Calculated properties

1. amorphous SiO₂ bearing 4.1 OH per nm², with adsorbed N₂O, undissociated, 0.69 molecules/nm²: ωB97M-V//r²SCAN+rVV10 (remark: the same calculation in r2SCAN+rVV10 missed its lab check; one small patch, and a learned potential made the glass; the surface is metastable, as it has a lower form) binding energy to the surface (negative if bound) -0.37 eV
2. monoclinic HfO2 (space group P21/c), F on O's site next to F on O's site, charge -1, spin 1/2, on the O site with 3 Hf at a mean 2.08 Å and the O site with 3 Hf at a mean 2.08 Å, about C1 symmetry, nucleus: Hf with 7 O at 2.07 to 2.24 Å, 3.34 Å from the atom with the most spin: HSE (remark: hardly checked against measurements for such a metal; the orbital term is left out, and may be large; the isotropic part lacks core polarization) smallest-magnitude principal value of the ¹⁷⁷Hf hyperfine tensor 12.7 MHz, ¹⁷⁷Hf HFC principal value Aii (second largest in magnitude) 14.5 MHz, principal component of A(¹⁷⁷Hf) with the largest absolute value 18.5 MHz
3. low-density amorphous InGaZnO₄ (5.24 g/cm³), O atom (bonded to 1 In and 2 Zn; 3.01 Å from the defect) at an O vacancy (charge +2; the missing O was bonded to 2 Ga and 1 Zn; nearest metals Ga at 1.8 Å, Ga at 2.0 Å, Zn at 2.3 Å, Zn at 3.0 Å and Zn at 3.7 Å): r²SCAN (remark: such values missed their lab check; a learned potential made the glass; includes a lasting rearrangement of the glass) ¹⁷O QCC (C_Q) 3.78 MHz, η (EFG) 0.18
4. amorphous In-Ga-Zn oxide (In:Ga:Zn = 10:1:1), Zn atom (bonded to 4 O at 1.90 to 2.01 Å), defect-free, quenched sample 1: r²SCAN with semicore states (remark: such values missed their lab check; a learned potential made the glass; the sign means little, as η is near 1) ⁶⁷Zn quadrupolar coupling constant C_Q 18.1 MHz
5. reaction HI* + Cl* → HCl* + I* on Mo(110) precovered with 8.9 Cl per nm², lateral cell area: 1.12 nm²: harmonic transition-state theory on r²SCAN+rVV10//rev-vdW-DF2 (remark: the same calculation in rev-vdW-DF2 missed its lab check on clean surfaces' barriers; the layer rearranges into a higher form than its reference, and a lower one may exist) base-10 logarithm of the per-site reverse rate constant in s⁻¹ at 300 °C and unit coverages 3.9
6. bare silicon (001) surface with a 2×1 reconstruction, band of the As-H stretch of AsH2 bonded to Ge (the lower in wavenumber of 2 such; one mode per cell) at the reacting site after the step AsH3(g) → AsH2* + H* (at neighbouring atoms of two dimers in one row (bare Ge and bare Ge)), A_cell = 2.4 nm²: GGA-PBEsol (remark: not checked against measurements; the product may have lower forms) integrated IR absorption intensity per cell, polarised along the surface normal 5.3 km/mol
7. Cu_4/(2×2)-O/Ru(0001) (θ_O = 0.25 ML, O at hcp sites), prior to any reaction with the substrate: RPBE (remark: the same calculation in r2SCAN+rVV10 missed its lab check; rests on an intact structure that is metastable against reacting with the surface) energy of the heaped or upright form less the flat-lying form 0.12 eV
8. amorphous Ga-Zn oxide (Ga:Zn = 1:2), O atom (bonded to 1 Ga and 2 Zn; 3.55 Å from the defect) at an O vacancy holding one H (charge +1; as H on metal; the missing O was bonded to 2 Ga and 2 Zn; nearest metals Ga at 1.7 Å, Zn at 2.5 Å, Zn at 2.7 Å, Zn at 3.4 Å and Ga at 3.6 Å): LAK on r²SCAN geometries (remark: such values missed their lab check; a learned potential made the glass; includes a lasting rearrangement of the glass) ¹⁷O QCC (C_Q) 5.10 MHz
9. GaN (wurtzite), Mg content 4.17% and Ge content 4.17% of cation sites, σ = 0, single SQS configuration, Ga₄₄Mg₂Ge₂N₄₈: r²SCAN (remark: not checked against measurements) longitudinal wave velocity along the c axis at constant electric displacement 8.12 km/s